Formula	Symmetry	System	Functional	Remark	Result
NiZrMg	#189	-	DFT-PBEsol	-	atomic volume 16.9 Å³/atom
Ga6AlP4As3	Imm2	Sn substituting for Ga (site 6 of 6), 1 in 12	DFT (LDA)	-	calculated largest gap near E_F 0.735 eV; calculated HOMO-LUMO gap 0.000 eV
SiSe	#36	2D form, 1 layer thick	rVV10	-	E_vac − E_VBM 4.92 eV
In4TeS3	#6	-	DFT-PBEsol	-	CBM effective mass 0.30 m_0
AuAg4	I4/m	(110) surface, 9.1 Å film	DFT (r2SCAN)	-	surface energy 1.09 J/m2
AgBa2	#139	-	HSEsol+SOC	-	density of electronic states g(E) within roughly 0.2 eV on either side of the Fermi level 0.872 states/eV per atom; ⟨v_F⟩ 4.366 10⁵ m/s
Ru2CoNiAl4	I4/mmm	(100) surface, 4.2 Å film	DFT (r2SCAN)	-	electron work function 4.82 eV
InVTiC(11-20) surface	#186	6.1 Å thick	r2SCAN+rVV10	-	electron work function 3.75 eV
V2Sn	I4/mmm	(101) surface, 12.1 Å film	hybrid DFT (HSE06)	doubtful: it includes the strain energy of another functional's geometry	surface energy 1.99 J/m2
ZrBrClI2	C2	-	PET-OMat-S+D3(BJ) (machine-learned potential)	-	atomic volume 35.2 Å³/atom
Ga4Zn2Ta	#139	neutral vacant Ta site (Va_{Ta}), 28-atom cell, μ_i = μ_i(pure element)	r2SCAN+D3(BJ)-ATM	doubtful	E_f 0.89 eV
half-Heusler SnCoTa	-	-	DFT-PBEsol	-	C44 81.22 GPa; Voigt-Reuss-Hill Poisson ratio ν_VRH 0.282; longitudinal sound speed in the polycrystalline material 5.122 km/s; transverse wave speed c_T in a polycrystalline solid 2.821 km/s; Debye characteristic temperature from elastic data 363.9 K
Nb5Te4	I4/m	Na substituting for Nb (12-fold site), 1 in 15	rMS-RPBEl	doubtful: it includes the strain energy of another functional's geometry	substitutional energy 2.41 eV
Sb2O3(001) surface	#56	10.8 Å thick	DFT-PBEsol	-	electron affinity χ 3.47 eV
W3V2Ti2(10-11) surface	#166	7.5 Å thick	hybrid DFT (HSE06)	-	electron work function 3.67 eV
Fe2Mn3Ge3	#193	-	DFT-PBEsol	-	lattice parameter a 6.999 Å; c lattice constant 4.783 Å
Rh3MnTi4(110) surface	#123	6.3 Å thick	r2SCAN+rVV10	-	electron work function 4.45 eV
CrInO2(11-20) surface	#166	6.0 Å thick	DFT-PBEsol	doubtful	density of electronic states g(E) within roughly 0.2 eV on either side of the Fermi level 0.465 states/eV per atom
CuAsO4(110) surface	#109	4.5 Å thick	DFT-PBEsol	-	E_vac − E_VBM 8.00 eV
V3Mo2Rh	P4/mmm	(101) surface, 5.7 Å film	hybrid DFT (HSE06)	doubtful: it includes the strain energy of another functional's geometry	surface energy 3.11 J/m2
IrLaO4(001) surface	#14	7.4 Å thick	DFT-PBEsol	-	calculated band gap E_g 0.00 eV
In5PAs4	#44	-	evGW0@r2SCAN	-	calculated lowest direct bandgap 0.548 eV
Cu2AgInCo	#63	-	hybrid DFT (HSE06)	-	density of electronic states g(E) within roughly 0.4 eV on either side of the Fermi level 0.282 states/eV per atom; spin polarization near the Fermi level -14.30 %; maximum atom-resolved spin moment 1.907 μ_B
Nb4HfN5(100) surface	#87	10.5 Å thick	HISS	-	density of electronic states g(E) within roughly 0.2 eV on either side of the Fermi level 0.271 states/eV per atom
Al4InZn3Sr2	#115	neutral Sr antisite on the Al site (Sr_{Al}) (site 1 of 3), supercell size: 30 atoms	DFT (r2SCAN)	-	average outward displacement of the defect's nearest neighbors 0.269 Å; largest atomic shift in the host crystal 0.285 Å
Ga4N3As	#8	-	DFT (LDA)	-	density of electronic states g(E) within roughly 0.2 eV on either side of the Fermi level 0.073 states/eV per atom
Cu3PS4	Pmn21	Sn substituting for Cu (site 1 of 2), 1 in 12	DFT (r2SCAN)	-	lattice parameter a 7.592 Å; unit-cell parameter b 6.232 Å; c lattice constant 6.032 Å; avg. dopant–NN distance (4 neighbors) 2.743 Å; per-atom volume change ΔV/V_0 4.209 %
GaPdMg(010) surface	#62	8.3 Å thick	DFT (r2SCAN)	-	electron work function 4.17 eV
AlZnBa4	#123	neutral interstitial Al (Al_{i}), 24-atom cell, μ_i = μ_i(pure element)	hybrid DFT (HSE06)	doubtful: it includes the strain energy of another functional's geometry	E_f 0.48 eV
SrLaAgIn	F-43m	-	hybrid DFT (HSE06)	-	calculated band gap E_g 0.00 eV
Fe5PtPd2Ni2	P4mm	Pb substituting for Pd (site 1 of 2), 12.5% Pb	DFT (r2SCAN)	-	lattice parameter a 2.664 Å; c lattice constant 18.33 Å; avg. dopant–NN distance (12 neighbors) 2.772 Å; per-atom volume change ΔV/V_0 1.708 %
SnK2Se3	#2	neutral interstitial Se (Se_{i}), supercell size: 36 atoms	DFT (LDA)	-	calculated largest gap near E_F 1.182 eV; calculated HOMO-LUMO gap 1.182 eV